Computed values

| Compound | Symmetry | Case | Method | Workfunction [eV] |
|---|---|---|---|---|
| Sr6In2N | Fm-3m | (100) surface, ending in Sr over 2 In | r2SCAN meta-GGA | 2.60 |